bare (101) surface of anatase TiO2, C atom (in C2H6N; bonded to 3 H and N; one of 2 alike) of the adsorbed product of the step Hf(NMe2)4 → Hf(NMe2)3* + NMe2*, adsorbed at an areal density of 0.86/nm² / r²SCAN+rVV10 (remark: the product may have lower forms) / shortest bond length C-H: 1.09 Å / longest bond length C-H: 1.10 Å / bond length C-N: 1.46 Å / height above the adsorbate-free surface's top heavy atom: 2.2 Å
hydrogen-passivated (2×1) reconstruction of the silicon (001) surface, outside the reaction site, reaction SiH3Cl(g) → SiH3* + Cl* (dissociative adsorption) at neighbouring atoms of two dimers in one row (bare Si and bare Si), 2.36 nm² surface cell / r²SCAN+rVV10 / Si-Si distance at the transition state (a bond that the reaction forms): 3.00 Å / Cl-Si distance at the transition state (a bond that the reaction forms): 2.33 Å / Si-Cl distance at the transition state (a bond that the reaction breaks): 2.24 Å / lower bound on the transition state's imaginary frequency: 171 cm-1
amorphous silicon oxycarbide with 9% C and no H (modelled as Si42C10O64), one N2 molecule, at one cell's bottleneck, in a ring of 6 Si, 1 C and 5 O atoms, centred 1.73 Å from the nearest atom of the undisturbed glass, closest contact N to O 2.29 Å / transition-state theory on r²SCAN+rVV10 (remark: not checked against measurements; the glass is a bond-switching model; for the intact gas, which may also react with the glass; uncertain by an order of magnitude or more; a real film may be far more permeable) / log10 of the permeability in mol/(m s Pa) (that cell's, dilute gas, 25 °C): -64.1 / log10 of the permeability in mol/(m s Pa) (that cell's, dilute gas, 200 °C): -46.1 / log10 of the permeability in mol/(m s Pa) (that cell's, dilute gas, 400 °C): -37.0 / log10 of the permeability in mol/(m s Pa) (that cell's, dilute gas, 900 °C): -27.7
CaGe2Rh2 (#139), r²SCAN geometry / r²SCAN + spin-orbit coupling / ballistic conductance per area (across the (001) plane): 0.478 ×10¹⁵ S/m² / ballistic conductance per area (across the (100) plane): 0.368 ×10¹⁵ S/m² / ballistic conductance per area (across the (110) plane): 0.366 ×10¹⁵ S/m² / ballistic conductance per area (across the (101) plane): 0.391 ×10¹⁵ S/m² / ballistic conductance per area (across the (111) plane): 0.374 ×10¹⁵ S/m²
initially clean NiAl(110) after adsorption of 1.1 I atoms per nm², reaction 1/2 I2(g) → I(surface), 0.92 nm² surface cell / r²SCAN+rVV10 (remark: this method missed its lab check) / mean reaction energy (from zero up to this coverage): -1.81 eV
pristine (110) facet of Mo, ordered monolayer of the phosphonic acid C11H25O3P (R-PO(OH)2 → RPO3H* + ½ H2, R = undecyl), surface density 4.77 molecules per nm², 1 in each cell / optB88-vdW on rev-vdW-DF2 geometries (remark: not checked against measurements; noisy by about 0.05 eV) / work function of the uncoated surface: 4.85 eV
rutile SnO2 (P42/mnm), Si on Sn's site, charge +1, spin 1/2, about C2v symmetry, nucleus: Si with 5 O at 1.74 to 1.82 Å, part of the defect, 2.13 Å from the atom with the most spin / r²SCAN on HSE06 geometries (remark: the isotropic part lacks core polarization) / isotropic ²⁹Si hyperfine coupling a: 12.1 MHz / axial ²⁹Si hyperfine coupling b (A∥ = a + 2b): -0.14 MHz
the gas-phase reaction [GaCl2(OtBu)]2 → 2 GaCl2(OtBu) / PBE0-D3(BJ) (remark: not checked against measurements) / dissociation enthalpy at 298 K: 240.1 kJ/mol / reaction entropy at 298 K and 1 bar: 220 J/(mol K)
interstitial Mo in p-OSG (SiCOH), CH3/Si = 2/3, q = +1, mean over supercells / r2SCAN (remark: not checked against measurements; the glass is a bond-switching model; an electronic state is unsure; a saddle is unconfirmed; a lower path may be missing) / barrier to migrate 10 Å from its lowest site: 2.40 eV
Li-Si co-doped wurtzite GaN with 2.08% Li and 4.17% Si on the cation sites, σ = 0, monodomain, single SQS configuration, Ga45Si2LiN48 / r²SCAN+rVV10 (remark: not checked against measurements) / elastic constant C11: 360 GPa / elastic constant C12: 134 GPa / elastic constant C13: 97 GPa / elastic constant C33: 397 GPa / elastic constant C44: 96 GPa
the gas-phase dissociative ionization e⁻ + HNiPr2 → NHiPr + iPr⁺ + 2 e⁻, parent molecule: diisopropylamine / CCSD(T)//ωB97X-D3(BJ) / thermochemical threshold energy at 0 K: 10.88 eV
bixbyite In2O3 (#206), hydrogen–oxygen defect pair (H_{i}–O_{i}), charge +1, C1 symmetry, local vibrational mode: the 2nd highest of 4, a bend or wag of H across its bond to O / PBEsol at r²SCAN's lattice / harmonic wavenumber (80-site cell, one k-point): 1394 cm-1
R-type MoS2 homobilayer with AbA BcB stacking, biaxially strained by -1%, stacking written from the bottom layer up, anion sites capitalized / LDA (remark: not checked against measurements) / interlayer spacing between the facing atomic planes: 2.910 Å / electrostatic potential step (vacuum above minus below): -79.5 mV / interlayer shear mode of rigid layers: 25.6 cm-1 / interlayer breathing mode of rigid layers: 37.2 cm-1 / splitting of the top two valence bands at K: 87 meV / mean electrostatic potential at the upper layer's atoms minus the lower's: -76.3 mV
β-N4Si3, osmium replacing silicon, spin state with total moment 0 μB for defect charge 0 and 1 μB for defect charge -1 / HISS (remark: from an extrapolated curve; such barriers missed their lab check, and real ones can be far lower) / classical capture barrier from the configuration-coordinate curves (electron capture at charge 0): 1.07 eV
Al (#225), substitutional calcium / RPBE + defect scattering theory / residual resistivity in the dilute limit: 2.68 μΩ cm per at.%
Ga-As bond breaking by H2O in the water-solvated Ga(OH)2(H2O)-AsH2 cluster model of GaAs, 1 further explicit water, in pure water, hydrolysis / ωB97M-V/C-PCM//B3LYP-D4 (remark: this method missed its lab check; the change with temperature is unreliable; the metal has fewer neighbors than in many solids, so may react far more easily than its film; the metal may hold too few waters; ωB97M-V's barriers on metals are below measured ones) / log10 of the Eyring rate per bond in s⁻¹ (80 °C, in pure water): -1.3 / log10 of the Eyring rate per bond in s⁻¹ (160 °C, in pure water): -0.1
Mo(PH3)⁻ + CO channel of dissociative attachment to Mo(CO)(PH3) in the gas phase / r²SCAN-D4//ωB97X-D3(BJ) (remark: not checked against measurements; a ground state's spin is unsure; the neutral has a lower form) / thermochemical threshold energy at 0 K: 1.38 eV
silicon at the coincidence-lattice interface between Cu(111) and the C-terminated (-1-1-1) face of cubic 3C-SiC, most stable solute position, Γ = 1/0.72 atoms/nm², 13:9 interface supercell, twisted by 13.9°, SiC lattice strained -1.4% and -1.4% / r2SCAN (remark: an idealized interface, with no sites tried inside the SiC) / shortest Si-C distance from the solute: 1.91 Å / shortest Si-Cu distance from the solute: 2.51 Å / Bader charge of the Si solute: 0.75 e / Hirshfeld magnetic moment of the Si solute: 0.00 μB / Voronoi volume of the Si solute: 11.1 Å³
amorphous multicomponent oxide with In, Ga and Zn cations in a mole ratio of 3:1:2, O atom (bonded to 3 In and 1 Ga; 3.78 Å from the defect) at interstitial H (charge -1; as H on metal; nearest metals Zn at 1.8 Å, In at 1.8 Å, Ga at 2.3 Å, Zn at 2.6 Å and In at 3.5 Å) / r2SCAN (remark: not checked against measurements; a learned potential made the glass; usually not the lowest form at this charge; without the cell's charged background, about 0.2 eV higher per unit of positive charge; with the core hole its sign may differ) / initial-state O 1s binding-energy shift (relative to its element's mean in the defect-free film): 0.02 eV / initial-state O 1s binding-energy shift (relative to the same atom without the defect): 0.03 eV
reaction Ir(acac)* + H* → Ir* + Hacac* on Ir(211), Hacac: acetylacetone (enol), acac: acetylacetonate / rev-vdW-DF2 (remark: this method missed its lab check; a much lower path may exist; DFT didn't follow the whole path) / activation barrier from the separately adsorbed reactants: 1.24 eV
clean monoclinic HfO2(-111), ordered monolayer of the carboxylic acid C5H10O2 (R-COOH → RCOO* + H*, R = butyl, H* on a surface anion), surface density 4.58 molecules per nm², 2 in each cell / optB88-vdW on rev-vdW-DF2 geometries (remark: this kind of calculation missed its lab check; such changes were mostly too negative) / change in work function on coating (the step in the vacuum level, with no band bending): -1.54 eV
zinc-blende AlAs (F-43m), O on As's site next to interstitial H, charge 0, Cs symmetry, local vibrational mode: the 5th highest of 10 found about its light atoms / r2SCAN (remark: further local modes may be missing) / harmonic wavenumber: 462 cm-1 / harmonic wavenumber (¹⁸O in place of ¹⁶O at the defect's O): 450 cm-1
Ga2O3 with an amorphous structure, Ga atom (bonded to 5 O; to 4 O without the defect; 3.70 Å from the defect) at an O vacancy holding one H (charge -1; as H on metal; the missing O was bonded to 3 Ga; nearest metals Ga at 1.3 Å, Ga at 1.8 Å, Ga at 2.5 Å, Ga at 3.0 Å and Ga at 3.1 Å) / r2SCAN (remark: not checked against measurements; a learned potential made the glass; metals trap two of the electrons, and in HSE06 such forms are almost never as stable as charge +1; without the cell's charged background, about 0.2 eV higher per unit of positive charge; with the core hole its sign may differ) / initial-state Ga 1s binding-energy shift (relative to its element's mean in the defect-free film): -0.28 eV / initial-state Ga 1s binding-energy shift (relative to the same atom without the defect): -0.59 eV
amorphous multicomponent oxide with In, Ga and Zn cations in a mole ratio of 2:1:2, O atom (bonded to 1 In, 1 Ga and 1 Zn; 3.60 Å from the defect) at an O vacancy holding one H (charge -1; as H on metal; the missing O was bonded to 1 In, 1 Ga and 2 Zn; nearest metals Ga at 1.5 Å, In at 1.9 Å, Zn at 2.2 Å, In at 3.0 Å and In at 3.6 Å) / r2SCAN (remark: such values missed their lab check; a learned potential made the glass; metals trap two of the electrons, and in HSE06 such forms are almost never as stable as charge +1) / quadrupole coupling C_Q of ¹⁷O: 4.78 MHz / field-gradient asymmetry η: 0.85